Simulation summary

compound & symmetry & system & functional & result \\
\hline
rhombohedral ordered InP$_{0.5}$As$_{0.5}$ & R3m & (11$\bar{2}$0) surface plane, film thickness 8.6 Å & DFT-PBEsol & electron affinity 4.1 eV \\
TaB & Cmcm & neutral B interstitial, 28-atom cell, Ta-rich & DFT-PBEsol & formation energy 5.8 eV \\
Ba2TiNbS6 & P-3m1 & - & DFT (LDA) & lattice constant a 6.668 Å; lattice constant c 5.633 Å; density 4.653 g/cm³; mean distance to the nearest neighbour 2.602 Å; shortest distance between two atoms 2.416 Å \\
α-WP$_{2}$ & - & neutral W vacancy (VW), supercell size: 36 atoms & DFT-r2SCAN & density of states within about 0.4 eV of the Fermi level 0.282 states/eV per atom \\